Compound; Space group; System; Method; Remark; Result
gas-phase dissociative electron attachment e⁻ + Ga(NMe2)2 → Ga(NMe2) + NMe2⁻; -; -; r2SCAN-D4//ωB97X-D3(BJ); not checked against measurements; thermochemical threshold energy at 0 K 0.64 eV
amorphous In-Ga-Zn oxide (In:Ga:Zn = 5:1:3); -; O atom (bonded to 3 In and 1 Zn at 2.12 to 2.20 Å), defect-free, quenched sample 1; LAK on r2SCAN geometries; "such values missed their lab check; a learned potential made the glass"; quadrupole coupling C_Q of ¹⁷O 2.75 MHz
wurtzite AlN:Mg,Hf (12.5 cation% Mg, 12.5 cation% Hf, dopants filling adjacent basal cation planes sequentially); -; stress-free, Al36Mg6Hf6N48 cell; PBEsol; -; longitudinal sound speed along c at open circuit 8.48 km/s
ZrC; Fm-3m; vacancy-mediated migration of Ru, on Zr's site, paired with a vacancy of Zr; optB86b-vdW on r2SCAN geometries; "the same calculation in r2SCAN missed its lab check; a lower resting form isn't counted; a lower path may be missing"; activation energy of diffusion at a fixed vacancy concentration 2.81 eV
Ca/Mo co-doped tetragonal ZrO2 (P42/nmc) with 3.12% Ca and 3.12% Mo on the cation sites; -; stress-free, one quasi-random Zr30CaMoO64 cell; r²SCAN; the same calculation in r2SCAN+rVV10 missed its lab check; "mean static permittivity (at fixed strain) 45.5; lowest principal static permittivity (at fixed strain) 20.3; middle principal static permittivity (at fixed strain) 54.6; highest principal static permittivity (at fixed strain) 61.6"
gas-phase dissociative electron attachment e⁻ + Ti(C5Me5) → Ti + C5Me5⁻; -; -; PBE0-D3(BJ)//ωB97X-D3(BJ); "not checked against measurements; a ground state's spin is unsure"; thermochemical threshold energy at 0 K 2.36 eV
bare (010) surface of NiSi (space group Pnma, b < a and b < c); -; "surface Si atom (bonded to 4 Ni and Si, and to Cl of the adsorbate; 0.1 Å above the adsorbate-free surface's top heavy atom; one of 2 alike) beside reacted Cl2 (split into 2 × Cl (on Si)), coverage 0.89 per nm²"; RPBE ΔSCF on r2SCAN+rVV10 geometries; "its lab check passed, but had no case like this; the thin slab distorts; the surface is metastable, as it has a lower form; other products may be lower"; "core-level Si 2p3/2 binding energy (from the Fermi level, calibrated to one measured line) 99.89 eV; core-level Si 2p3/2 binding-energy shift (relative to the substrate's own line) 0.22 eV"
gas-phase reaction SiH2I2 → SiHI + HI; -; -; PBE0-D3(BJ)//ωB97M-V; "not checked against measurements; the saddle lies below the separated products"; activation enthalpy at 298 K (one step) 224.8 kJ/mol
B3 AlAs; -; substitutional Ge impurity at the As site (Ge_As), charge -1, no free-carrier scattering; HSE06 (partly with r2SCAN force constants) + T-matrix and Boltzmann transport; "the same calculation in r2SCAN missed its lab check on dopants that give free carriers; the defect's scattering is probably a little low; the change in the bonds probably reaches beyond the atoms calculated"; "threshold defect concentration (lowering the lattice thermal conductivity at 300 K by 10%) 4.7e+19 cm⁻³; threshold defect concentration (lowering the lattice thermal conductivity at 300 K by 50%) 8.6e+20 cm⁻³"
CHF3 adsorbed on single-layer MoS2 without a substrate; -; coverage 0.72 per nm², intact; RPBE-D3//r2SCAN+rVV10; not checked against measurements; adsorption energy (negative if bound) -0.16 eV
2,2,6,6-tetramethyl-3,5-heptanedione (enol) adsorbed on amorphous Si3N4 with 4.3 NH2 and 4.3 NH per nm²; -; coverage 0.43 per nm², intact; r2SCAN+rVV10; "one small patch, and a learned potential made the glass; the surface is metastable, as it has a lower form; at best metastable, as a reacted form is lower in r2SCAN+rVV10"; "deformation energy of the surface 0.03 eV; deformation energy of the adsorbate 0.04 eV; interaction energy of the deformed adsorbate and surface -0.93 eV; nonlocal dispersion term of the adsorption energy -0.62 eV"
adsorbed SiHI2 on the silicon-terminated (210) surface of HfSi (indexed with b < c < a); -; -; rev-vdW-DF2; an adsorbate has partly split; "shortest bond from adsorbate I to surface Hf 2.82 Å; shortest bond from adsorbate Si to surface Si 2.37 Å; shortest bond from adsorbate Si to surface Hf 3.15 Å; shortest bond from adsorbate H to surface Hf 2.10 Å; longest I-Si bond length within the adsorbate 3.06 Å; Si-H bond length within the adsorbate 1.61 Å"